{"formula": "non-crystalline Si3N4 with 4.3 surface NH2 and 4.3 surface NH per square nanometer", "case": "reaction [CH3O3S]* + Hf(NMe2)4 → NMe2* + [CH3O3S]Hf(NMe2)3 (Hf(NMe2)4 = tetrakis(dimethylamido)hafnium) at a full inhibitor layer of methanesulfonic acid (bound by MeSO3H + NH2* → CH3SO3* + NH3; 3.4 per nm²), less one molecule per cell,, 1.16 nm² surface unit cell, gas-phase pressure of 10 Pa", "xc": "transition-state theory on HSE06-D3(BJ)//r2SCAN+rVV10", "remark": "not checked against measurements; an unconfirmed saddle; its edge-sharing tetrahedra may be unusually reactive; one patch of a glass that a learned potential made; the slab has a lower form; with estimated vibrations", "common logarithm of the forward reaction rate coefficient (per second, from the adsorbed state) at 250 °C": -4.5}
{"formula": "amorphous Al2O3 with 7.2 OH per nm²", "case": "reaction O-H* + WF6 → O-WF5* + HF at a full inhibitor layer of aniline (bound by aniline + OH* → C6H6N* + H2O; 4.5 per nm²), 1.11 nm² cell, gas at 10 Pa", "xc": "transition-state theory on rev-vdW-DF2//r2SCAN+rVV10", "remark": "not checked against measurements; a higher saddle may lie on the way; an unconfirmed saddle; one patch of a glass that a learned potential made; the slab has a lower form; with estimated vibrations", "common logarithm of the forward reaction rate coefficient (per second, from the adsorbed state) at 400 °C": -9.2}